PtIn in C2/m, (101) facet by r2SCAN => surface energy per unit area 1.16 J/m2
CdClF in R$\bar{3}$m by r2SCAN+rVV10 => calculated density 4.93 g/cc, energy relative to the most stable decomposition products 4 meV/atom, E$_{coh}$ per atom 3.15 eV per atom
CeCuSi$_{2}$ in Cmcm, (131) facet by r2SCAN => E$_{ads}$ of H$_{2}$O (r2SCAN) -0.70 eV, E$_{ads}$ of NH$_{3}$ (r2SCAN) -0.87 eV, H$_{2}$O adsorption energy minus NH$_{3}$ adsorption energy with the r2SCAN meta-GGA functional 0.173 eV
K3Nd(PO4)2 in P21/m by r2SCAN => shear elastic modulus 27 GPa, E 69 GPa
Bi$_{15}$Sc$_{16}$AlO$_{48}$ in R3 by r2SCANh => magnetic moment 0.00 μB per atom
La$_{3}$Ni$_{4}$P$_{4}$O$_{2}$ in I4/mmm by r2SCAN => shear elastic modulus 51 GPa, E 133 GPa
Cu$_{2}$SiSe$_{3}$ in Cc by r2SCAN+rVV10 => calculated density 5.32 g/cc, E$_{coh}$ per atom 3.88 eV per atom; vs expt.: density = 5.15 g/cm³ (β, monoclinic)
cubic spinel zinc indate by HSE06 => volume 12.7 Å³/atom
Ir$_{2}$B in P6$_{3}$/mmc, dilute Ti dopant by r2SCAN => Ti solution enthalpy -2.36 eV, enthalpy of solution of Ti at saturation 0.91 eV, misfit volume of Ti 0.9 Å3
NaNi2S2 in P-3m1, (10-11) surface by BEEF-vdW, on RPBE's structures => energy of adsorption E$_{ad}$ of chlorine at the BEEF-vdW level -0.78 eV
BeSnAsP in Cc by r2SCAN+rVV10 => shear elastic modulus 51 GPa, E 125 GPa
calcium metavanadate in C2/m, neutral oxygen monovacancy by r2SCAN => ΔM$_{tot}$ per vacancy 2 μ_B
LaCoAl$_{4}$ in Pmma, (001) facet, spin-unpolarized by r2SCAN => work function φ 3.05 eV
BaSi$_{4}$O$_{9}$ in P$\bar{6}$c2 by HSE06 => calculated direct band gap 6.40 eV
Na3Sn in I4/mmm by r2SCAN => calculated density 2.82 g/cc, energy relative to the most stable decomposition products 36 meV/atom, E$_{coh}$ per atom 1.81 eV per atom, D(E$_{F}$) 0.33 per eV per atom
Zr4TiC5 in R-3m by r2SCAN => calculated density 6.28 g/cc, energy relative to the most stable decomposition products 39 meV/atom, E$_{coh}$ per atom 7.51 eV per atom, D(E$_{F}$) 0.13 per eV per atom
Sr2ScNbO6 in P21/c, (11-1) surface by r2SCAN => surface energy per unit area 1.25 J/m2
Li$_{2}$Co$_{3}$NbO$_{8}$ in P6$_{3}$mc by r2SCAN+rVV10 => magnetic moment 0.00 μB per atom
Gd$_{2}$Hg in Pnma by r2SCAN+rVV10 => shear elastic modulus 24 GPa, E 64 GPa
Sc4CS2 in Cmmm by r2SCAN => shear elastic modulus 65 GPa, E 158 GPa
Ag$_{2}$InTe$_{3}$ in Cc, (110) facet by r2SCAN+rVV10 => surface energy per unit area 0.38 J/m2
Fe$_{7}$Ni in Im$\bar{3}$m, (110) facet by r2SCAN => adsorption energy of the undissociated H$_{2}$O molecule with the r²SCAN meta-GGA -0.45 eV
Ti16Ga8Ge16Si8B in Pmm2, no spin by r2SCAN => volume 15.4 Å³/atom
MnCuGa in Imma by r2SCAN, with faces that a learned potential relaxed and DFT didn't => E$_{form}$ of a 5 nm particle from MLFF-relaxed slabs not re-relaxed in DFT -0.007 eV per atom
BaYAgSe$_{3}$ in Cmcm by r2SCAN+rVV10 => calculated density 5.92 g/cc, energy relative to the most stable decomposition products -22 meV/atom, E$_{coh}$ per atom 4.79 eV per atom
SrAl$_{2}$Te$_{4}$ in I422 by HSE06 with spin-orbit coupling where it matters, at 300 K => m*$_{DOS}$,h (HSE06) 0.68 m0
TaNiAs in Pnma by PBEsol => ΔE$_{f}$ -0.49 eV per atom
PaTc$_{2}$Ga in Fm$\bar{3}$m by r2SCAN => calculated density 12.14 g/cc, energy relative to the most stable decomposition products 102 meV/atom, E$_{coh}$ per atom 5.71 eV per atom, D(E$_{F}$) 1.20 per eV per atom
Er$_{4}$OsBr$_{4}$ in C2/c by r2SCAN => ΔE$_{f}$ -1.49 eV per atom
Si$_{2}$Se in P2/c by HSE06 => calculated direct band gap 2.06 eV
Ho$_{3}$Te$_{2}$ in Pnma, (100) facet by r2SCAN => surface energy per unit area 0.77 J/m2
Mn$_{5}$Si$_{3}$O$_{12}$ in C2/c by HSE06 => calculated band gap 2.76 eV